Within r²SCAN, a (112̄1)-oriented surface of Ni₆Si₂B in P6̄2m (treated as non-magnetic) is found to have a γ_surf of 2.09 J m⁻².
The (101) surface of Sc2MoB5 in Cmcm was studied in r²SCAN, where its γ_surf equals 2.69 J m⁻².
Within r²SCAN, the (001) surface of Sc4TaN5 in I4/m is found to have a γ_surf of 1.42 J m⁻².
Within r2SCAN+rVV10, a (100)-oriented surface of In₄As₃P in Pmm2 is found to have a γ_surf of 0.73 J m⁻².
A (101̄)-oriented surface of Hg₅CdS₆ in C2 was studied in r²SCAN, where its γ_surf equals 0.25 J m⁻².
Within r²SCAN, a (011)-oriented surface of HfSnO₄ in P2₁2₁2 is found to have a γ_surf of 1.60 J m⁻².
Within r²SCAN, a (010)-oriented surface of Cu₂MgIn₂S₅ in Cm is found to have a γ_surf of 0.58 J m⁻².
Within r2SCAN+rVV10, a (001)-oriented surface of RbInAs₄ in C2 is found to have a γ_surf of 0.33 J m⁻².